evGW0@r2SCAN run on OII-HfO2, (001) in-plane biaxial strain of +2.4%, no out-of-plane cell relaxation finished: theoretical VBM–CBM gap = 5.0 eV [experiment: unstrained HfO2 (phase not stated): band gap 5.8 eV (approximate value)]
DFT-LDA run on In4SSeTe4 (Pm, #6) finished: formation energy from the elements = -0.4 eV/atom
SOGGA run on HfMoGe (Pnma) finished: atomic volume = 17 A^3/atom
DFT (PBEsol) run on SrBO3 (P1) (remark: doubtful: two programs disagree under PBEsol) finished: me* = 0.85 m₀
HSE06 hybrid DFT run on Li3MoO3F3 (R3), +2% biaxial strain in the (0001) plane finished: theoretical minimum direct energy gap = 5.709 eV
PET-OMat-S (machine-learned potential) run on WMo2 (Fmmm, #69) finished: atomic volume = 16 A^3/atom
r2SCAN meta-GGA run on Sc2HfIr2 (P-3m1, #164), uniaxial strain ε = +2.25% along [11-20] finished: unit-cell edge length a = 4.481 angstrom, c-axis length = 5.623 angstrom, mass per unit volume = 10.94 g/cm³, mean nearest-neighbor separation = 2.740 angstrom, shortest Sc–X distance (X in the first shell) = 2.769 angstrom, maximum first-shell Sc–neighbour separation r_max = 3.261 angstrom
HSE06 hybrid DFT run on wurtzite BeTe, (11-20) in-plane biaxial strain of +1.5%, no out-of-plane cell relaxation finished: theoretical VBM–CBM gap = 2.9 eV [experiment: unstrained BeTe (F-43m): band gap 2.8 eV]
GAM run on Ni6BSn2 (Fm-3m) finished: ν_VRH = 0.309, longitudinal sound speed in the polycrystalline material = 5.255 km s⁻¹, transverse wave speed cT in a polycrystalline solid = 2.764 km s⁻¹, ΘD (elastic) = 400.2 K
SevenNet-0 (machine-learned potential) run on K5H4F (R-3m, #166), +2.4% [0001]/[11-20] shear strain finished: total energy per atom referenced to zero strain = 0.449 meV/atom, τ = 0.268 GPa
HSE06 hybrid DFT run on VPt2Se4Te2 (C2/m, #12) finished: magnetization M = 0.2 μB/atom
HSE06 hybrid DFT run on Y4Ga2Al (R-3m, #166) finished: theoretical VBM–CBM gap = 0.0 eV
r2SCAN meta-GGA run on Ca6STeSe4 (C2/m) finished: mass per unit volume = 3.719 g/cm³, mean nearest-neighbor separation = 2.921 angstrom, unit-cell edge length a = 7.318 angstrom, lattice constant b = 12.67 angstrom, c-axis length = 7.307 angstrom, ∠(a, c) of the conventional cell = 109.3 degrees
HSE06 hybrid DFT run on MgCu5 (P6/mmm, #191) (remark: without LO-TO splitting) finished: highest Γ-point phonon frequency = 297 cm⁻¹
HISS run on SrNiSi2 (R-3m, #166) (remark: without LO-TO splitting) finished: highest Γ-point phonon frequency = 347 cm⁻¹
HSE06 hybrid DFT run on Cd2Zn3Se3Te2 (R3m, #160), biaxially strained by -0.5% in the (11-20) plane finished: theoretical minimum direct energy gap = 0.927 eV, total energy per atom referenced to zero strain = 0.386 meV/atom, mean in-plane stress σ∥ (positive = tensile) = -0.453 GPa